DFT results

monoclinic HfO2 (space group P21/c), C-H pair (C_O–H_i), 3-fold Hf-coordinated O site, mean distance 2.08 Å, total magnetic moment 0 μB for q = +3 and 1 μB for q = +2, metastable configuration for q = +3; DD-r²SCAN (remark: it has rearranged away from the named sites; one charge is never the lowest (negative U); the carrier changes its orbital on the way; one vibration describes it poorly; from an extrapolated curve; such barriers missed their lab check, and real ones can be far lower); classical activation energy for electron capture at charge +3, from the CC diagram: 0.01 eV; ΔE_b for e⁻ capture (Marcus), initial charge state +3: 0.04 eV
alpha-quartz SiO2 (space group P3221), O vacancy (V_O), spin-polarized, total moment 0 μB at charge state 0 and 1 μB at charge state -1; DFT-r2SCAN (remark: the same atoms are lower as another defect; one charge would lose its carrier to a band; from an extrapolated curve; such barriers missed their lab check, and real ones can be far lower); classical activation energy for electron capture at charge 0, from the CC diagram: 0.55 eV; ΔE_b for e⁻ capture (Marcus), initial charge state 0: 0.54 eV
InGaZnO4 (space group P2/m), H-O pair (H_i–O_i), ordered cations, spin moment of 1 μB in the +2 charge state and 0 μB in the +1 charge state, with the +1 state in a metastable geometry; DFT-r2SCAN (remark: the pair isn't bound at some charges; one vibration describes it poorly; one charge would lose its carrier to a band; such barriers missed their lab check, and real ones can be far lower); classical activation energy for electron capture at charge +2, from the CC diagram: 0.51 eV
β-Si3N4 (space group P63/m), Si on N's site next to a vacancy of N, on the N site with 3 Si neighbours at a mean 1.73 Å and the N site with 3 Si neighbours at a mean 1.74 Å, net spin 1 μB at charge +1 and 0 μB at charge 0, in a metastable form at charge +1; DFT-HSE06 (remark: such barriers missed their lab check, and real ones can be far lower); classical barrier to hole trapping by the defect in charge state 0, from configuration-coordinate curves: 0.21 eV; Marcus barrier for hole capture in charge state 0: 0.08 eV
diamond-cubic Ge (space group Fd-3m), interstitial H, net spin 0 μB at charge +1 and 1 μB at charge 0; DFT-HSE06 (remark: one charge is never the lowest (negative U); such barriers missed their lab check, and real ones can be far lower); classical barrier to hole trapping by the defect in charge state 0, from configuration-coordinate curves: 2.21 eV
4H-SiC (space group P63mc), F substitutional on C (F_C), quasi-cubic C site, spin moment 1 μB in charge state +2 and 0 μB in charge state +1; HISS (remark: one charge is never the lowest (negative U); from an extrapolated curve; such barriers missed their lab check, and real ones can be far lower); classical barrier to hole trapping by the defect in charge state +1, from configuration-coordinate curves: 0.01 eV
bixbyite In2O3 (space group Ia-3), vacancy of In, on the In site with 6 O neighbours at a mean 2.18 Å, net spin 1 μB at charge -2 and 0 μB at charge -3, in a metastable form at charge -2; DD-r²SCAN (remark: one charge is never the lowest (negative U); such barriers missed their lab check, and real ones can be far lower); classical activation energy for electron capture at charge -2, from the CC diagram: 0.00 eV; ΔE_b for e⁻ capture (Marcus), initial charge state -2: 0.00 eV
diamond cubic Si (space group Fd-3m), Ge interstitial (Ge_i), N↑ − N↓ equivalent to 1 μB at q = +1 and 0 μB at q = 0, higher-lying local minimum at q = +1; DFT-r2SCAN (remark: one charge is never the lowest (negative U); one vibration describes it poorly; from an extrapolated curve; such barriers missed their lab check, and real ones can be far lower); classical activation energy for electron capture at charge +1, from the CC diagram: 0.26 eV